First-principles data

r²SCAN gives MgPb3S4 (Amm2, No. 38) (remark: without LO-TO splitting) an ω_max(Γ) of 312 cm⁻¹.

r²SCAN gives ordered GeS0.2Se0.2Te0.6 (Cm, No. 8) (+2% biaxial strain in the (001) plane, other dimensions held) (remark: without LO-TO splitting) an ω_max(Γ) of 258 cm⁻¹.

r²SCAN gives Si6GeC5 (P31m) (+3% shear strain between [1-100] and [0001]) (remark: without LO-TO splitting) an ω_max(Γ) of 817 cm⁻¹.

PBEsol predicts that Pt2Ti (Immm, No. 71) (remark: without LO-TO splitting) has an ω_max(Γ) of 228 cm⁻¹.

HSE06 predicts that PdFe (I41/amd, No. 141) (+0.5% biaxial strain in the (001) plane) (remark: without LO-TO splitting) has an ω_max(Γ) of 240 cm⁻¹.

PET-OMat-S (machine-learned potential) gives AlTiHf2 (Fm-3m, No. 225) (remark: without LO-TO splitting) an ω_max(Γ) of 262 cm⁻¹.

PBEsol predicts that ZrSnBr6 (R-3, No. 148) (remark: without LO-TO splitting) has an ω_max(Γ) of 197 cm⁻¹.

HSE06 predicts that RhMn3 (Pm-3m, No. 221) (+0.75% biaxial strain in the (001) plane) (remark: doubtful: the cell isn't fully relaxed; without LO-TO splitting) has an ω_max(Γ) of 361 cm⁻¹.

PBEsol gives Mg2BaP2 (P-3m1, No. 164) (remark: without LO-TO splitting) an ω_max(Γ) of 302 cm⁻¹.

PBEsol predicts that Hg3Cd3Se5Te (P3m1, No. 156) (remark: without LO-TO splitting) has an ω_max(Γ) of 187 cm⁻¹.

PET-OMat-S (machine-learned potential) gives ZnAg2GeTe4 (I-42m, No. 121) (remark: without LO-TO splitting) an ω_max(Γ) of 204 cm⁻¹.

PET-OMat-S (machine-learned potential) gives Al5PBi2Sb2 (R3m, No. 160) (+0.8% biaxial strain in the (0001) plane) (remark: without LO-TO splitting) an ω_max(Γ) of 404 cm⁻¹.

PET-OMAD-S (machine-learned potential) predicts that ordered ZnS0.8Te0.2 (P3m1, No. 156) (-3% uniaxial strain along [1-100], other dimensions held) (remark: without LO-TO splitting) has an ω_max(Γ) of 354 cm⁻¹.

HSE06 predicts that Ag2GeS2Te (Cmc21, No. 36) (+4.5% shear strain between [010] and [001]) (remark: without LO-TO splitting) has an ω_max(Γ) of 407 cm⁻¹.

PBEsol gives HgCdMgTe3 (P3m1, No. 156) (remark: without LO-TO splitting) an ω_max(Γ) of 251 cm⁻¹.

rVV10 gives GaB2 (P6/mmm, No. 191) (remark: without LO-TO splitting) an ω_max(Γ) of 793 cm⁻¹.

SevenNet-0 (machine-learned potential) predicts that GaIrHfMg (F-43m, No. 216) (remark: without LO-TO splitting) has an ω_max(Γ) of 230 cm⁻¹.

MACE-MPA-0 (machine-learned potential) predicts that In2Au3As5 (R3m) (on the lattice of In2Au3Sb5) (remark: without LO-TO splitting) has an ω_max(Γ) of 145 cm⁻¹.

r²SCAN predicts that ordered Sc0.2In0.8N (I-4m2, No. 119) (remark: without LO-TO splitting) has an ω_max(Γ) of 627 cm⁻¹.

r²SCAN+D3(BJ) predicts that ordered AuBr0.5I0.5 (P-421m, No. 113) (at 1 GPa) (remark: without LO-TO splitting) has an ω_max(Γ) of 232 cm⁻¹.

PET-OMat-S (machine-learned potential) gives kotulskite (PdTe) (+1% biaxial strain in the (0001) plane, other dimensions held) (remark: without LO-TO splitting) an ω_max(Γ) of 167 cm⁻¹.

HSE06 gives NbGe2 (Fddd) (remark: without LO-TO splitting) an ω_max(Γ) of 292 cm⁻¹.

rVV10 gives F (R-3m, No. 166) (remark: without LO-TO splitting) an ω_max(Γ) of 905 cm⁻¹.

PBE0 gives Fr2MoCuI6 (Fm-3m) (at 0.5 GPa) (remark: not the ground state; without LO-TO splitting) an ω_max(Γ) of 175 cm⁻¹.